* ZrICl (C2/m): evGW0 theoretical band gap 1.09 eV